Simulation summary

Compound & Symmetry & Case & Method & Remark & Result \\
\hline
YGaSi2 & P4/mmm & - & HSE06 & - & calculated E$_g$ 0.0 eV \\
rhombohedral Ti$_2$Al$_2$N & R-3m, rhombohedral & - & r2SCAN & - & calculated E$_g$ 0.0 eV \\
triclinic BeAlGaTe$_4$ & P1, triclinic & (2+2) SL & BEEF-vdW & - & calculated E$_g$ 1.0 eV \\
CuPtCo2O4 & P2/m & 1 + 1 superlattice & WC & - & calculated E$_g$ 0.0 eV \\
monoclinic Ni$_6$CuAu & P2/m, monoclinic & (1+1) SL & PBEsol & - & net spin moment 0.4 Bohr magnetons per atom \\
tetragonal MgAl$_2$Se$_4$ & P-42m, tetragonal & - & WC & doubtful & hole effective mass m$_h$* harmonically averaged over directions 0.860 m0 \\
orthorhombic Co$_3$Ni$_3$Pt$_2$ & Pmmn, orthorhombic & (2+2) SL & EAM (force field) & - & bulk modulus B 200 GPa \\
trigonal Ru$_3$AsP & P3m1, trigonal & (1+1) SL & HSE06 & - & cell volume per atom 14 Å³/atom \\
rhombohedral NbS$_2$H & R3m, rhombohedral & - & rev-vdW-DF2 & - & E$_f$ -1.0 eV atom⁻¹ \\
orthorhombic Hf$_2$ZrN & Cmmm, orthorhombic & - & PET-OMAD-S (machine-learned potential) & - & cell volume per atom 17 Å³/atom \\
inverse perovskite Sr$_3$SnO & - & - & PBEsol & - & E$_f$ -1.6 eV atom⁻¹ \\
hexagonal bismuth indate & P6$_3$/mmc, hexagonal & - & r2SCAN & - & E$_f$ -1.5 eV atom⁻¹ \\